Computed values

Compound  Space group  System  Method  Result
La3CoGa3Ge2  P-62m  -  r²SCAN  unscreened Drude plasma energy 2.52 eV; lowest unscreened intraband plasma energy over electric-field directions 2.27 eV; lowest plasmon energy 13.88 eV; total solar absorptance of an opaque surface 46 %; T_lum (film thickness 10 nm) 16 %; bandwidth of hyperbolic dispersion 0.00 eV
ThRuAl  No. 62  -  r²SCAN  cell volume per atom 20 Å^3/atom
Ca2IrPdN  No. 123  -  r²SCAN  interband contribution to ε2 at 0.5 eV 52; interband contribution to ε2 at 0.75 eV 47; interband contribution to ε2 at 1 eV 33; interband contribution to ε2 at 1.25 eV 21; interband contribution to ε2 at 1.5 eV 15; interband contribution to ε2 at 2 eV 12
Fe6CoIr  Cmmm  -  r²SCAN  formation energy from the elements -0.1 eV per atom
KNaSc2Cl8  No. 10  -  HSE06  calculated smallest valence-to-conduction band separation at the same k-point 4.69 eV; calculated Eg^SOC 4.67 eV
Rb2TlCaCl5  No. 123  -  r2SCAN+rVV10  valence-band hole effective mass within the ab plane 1.1 m₀; hole effective mass along [001] 1.6 m₀
Pd4Ag3Au  No. 139  -  r²SCAN  Fermi-level DOS including spin-orbit effects 0.43 per eV per atom
Co2PtTe6  P-31m  -  r2SCAN+rVV10  mean imaginary dielectric constant ε₂ due to interband transitions at wavelengths of 800 to 2500 nm 23
Rb2Tl2PtO6  No. 12  -  HSE06  calculated smallest valence-to-conduction band separation at the same k-point 2.61 eV; calculated Eg^SOC 2.29 eV; calculated Eg^dir (with SOC) 2.56 eV
Sc5In2Ga2  Cmce  -  r²SCAN  modulus of the gallium nuclear quadrupole coupling e²Qq/h 11.0 MHz; highest ν_NQR(Ga) 6.09 MHz
cubic scandium dodecaboride  -  -  r²SCAN  CIELAB lightness L* 65; CIELAB a* -2; b* value -5; chroma in the CIE L*a*b* colour space 5
Ba4InTe5  I4  -  r2SCAN+rVV10  shear modulus μ 15.4 GPa; elastic modulus 39.6 GPa; negative ratio of transverse to axial strain 0.28; mass density 5.23 g cm⁻³; bulk modulus B 30.6 GPa; A^U 1.6
Ca4Au5In  No. 123  -  r²SCAN  D(EF) 0.58 per eV per atom
Th3P4-type U3Sb4  -  121Sb Mössbauer resonance  r2SCAN+rVV10  chemical isomer shift of antimony with respect to InSb 0.56 mm/s; quadrupolar coupling constant at the Sb nucleus -2.47 mm/s; principal component of the electric field gradient at the antimony site 5.64 ×10²¹ V/m²; Sb quadrupolar asymmetry parameter ηQ 0.23
modified pyrochlore RbFe2F6  -  -  r2SCAN+U shifted to the HSE06 gap  calculated absorption edge offset above Eg 0.00 eV; photon energy at which the direct absorption coefficient reaches 10 μm⁻¹ 2.73 eV; direct-transition absorption coefficient α(589 nm) 0.00 per μm; ideal solar cell efficiency for a 0.5 μm thick absorber with direct absorption only 8.0 %
Nb3CoC  Cmcm  -  r²SCAN  unscreened plasma frequency 2.48 eV; vF,rms 2.25 ×10⁵ m/s; ρλ 19.9 ×10⁻¹⁶ Ω m²; minimum unscreened plasma frequency 1.99 eV; maximum plasma frequency 3.01 eV; ρλ product along the best axis 13.2 ×10⁻¹⁶ Ω m²